Computed values

Task: estimate the r²SCAN + spin-orbit coupling result for Ca3Cr2O7 in I4/mmm.
Answer: m_L(Cr) with spins along the c direction -0.032 Bohr magnetons and orbital magnetic moment of chromium with spins along [110] -0.026 Bohr magnetons

Task: estimate the r²SCAN + spin-orbit coupling result for Sc3TaCo4 in Pmmm.
Answer: m_L(Ta) with spins along the c direction 0.003 Bohr magnetons and orbital moment μ_L of Ta for spins parallel to the a axis 0.016 Bohr magnetons

Q: What does r²SCAN + spin-orbit coupling give for AgCrZrSe4 in Imma?
A: The orbital moment μ_L of Cr for b-axis magnetisation is 0.002 Bohr magnetons and the orbital moment μ_L of Cr for spins parallel to the a axis is 0.001 Bohr magnetons.

Task: estimate the r²SCAN + spin-orbit coupling result for MnRh3 in Cmmm.
Answer: m_L(Mn) with spins along the c direction 0.028 Bohr magnetons and orbital moment μ_L of Mn for b-axis magnetisation 0.022 Bohr magnetons

Q: What does r²SCAN + spin-orbit coupling give for Sr6MgRu2O12 in C2/m?
A: The orbital magnetic moment of ruthenium with spins along [101] is -0.013 Bohr magnetons and the orbital moment μ_L of Ru for b-axis magnetisation is -0.013 Bohr magnetons.

Task: estimate the r²SCAN + spin-orbit coupling result for Cs2MnS2 in Ibam.
Answer: orbital moment μ_L of Mn for b-axis magnetisation 0.006 Bohr magnetons and orbital moment μ_L of Mn for spins parallel to the a axis 0.006 Bohr magnetons

Task: estimate the r²SCAN + spin-orbit coupling result for CrNiRuRh in Pmmm.
Answer: orbital moment μ_L of Ru for b-axis magnetisation 0.077 Bohr magnetons and orbital moment μ_L of Rh for b-axis magnetisation 0.054 Bohr magnetons

Q: What does r²SCAN + spin-orbit coupling give for K2TcBr5Cl in I4mm?
A: The m_L(Tc) with spins along the c direction is 0.033 Bohr magnetons and the orbital magnetic moment of technetium with spins along [1 −1 0] is 0.015 Bohr magnetons.

Task: estimate the r²SCAN + spin-orbit coupling result for Ni2PtAu in P4/nmm.
Answer: m_L(Pt) with spins along the c direction 0.096 Bohr magnetons and orbital moment μ_L of Pt for spins parallel to the a axis 0.104 Bohr magnetons

Task: estimate the r²SCAN + spin-orbit coupling result for MgCr2S4 in P-3m1.
Answer: m_L(Cr) with spins along the c direction -0.016 Bohr magnetons and orbital moment μ_L of Cr for spins parallel to the a axis -0.014 Bohr magnetons

Q: What does r²SCAN + spin-orbit coupling give for LiTlMn2Cl6 in C2/c?
A: The manganese orbital moment m_orb for the [1 0 0.63] spin direction is 0.005 Bohr magnetons and the orbital moment μ_L of Mn for b-axis magnetisation is 0.005 Bohr magnetons.

Q: What does r²SCAN + spin-orbit coupling give for YVMnGe2 in I-4m2?
A: The m_L(Mn) with spins along the c direction is 0.016 Bohr magnetons, the orbital moment μ_L of Y for spins parallel to the a axis is -0.008 Bohr magnetons and the orbital moment μ_L of Mn for spins parallel to the a axis is 0.014 Bohr magnetons.

Task: estimate the r²SCAN + spin-orbit coupling result for MnCoSi in P-62m.
Answer: m_L(Mn) with spins along the c direction 0.020 Bohr magnetons, m_L(Co) with spins along the c direction 0.038 Bohr magnetons and orbital moment μ_L of Mn for spins parallel to the a axis 0.019 Bohr magnetons

Q: What does r²SCAN + spin-orbit coupling give for TiTa2Mn3 in P4/mmm?
A: The orbital moment μ_L of Ti for spins parallel to the a axis is -0.012 Bohr magnetons.

Task: estimate the r²SCAN + spin-orbit coupling result for K3Mn2F7 in I4/mmm.
Answer: m_L(Mn) with spins along the c direction 0.002 Bohr magnetons and orbital magnetic moment of manganese with spins along [1 −1 0] 0.002 Bohr magnetons

Task: estimate the r²SCAN + spin-orbit coupling result for V4FeRu3 in Pmmm.
Answer: orbital moment μ_L of Fe for b-axis magnetisation 0.040 Bohr magnetons and orbital moment μ_L of Fe for spins parallel to the a axis 0.040 Bohr magnetons